[r²SCAN] MoCoGe (space group P6₃/mmc), at 6 GPa: computed band gap = 0.00 eV
[mBEEF] Au₅Sn (space group R32), (0001) in-plane biaxial strain of -1.5%: computed band gap = 0.00 eV; vs experiment: unstrained Au5Sn (R32): band gap 0 eV (a metal, no gap)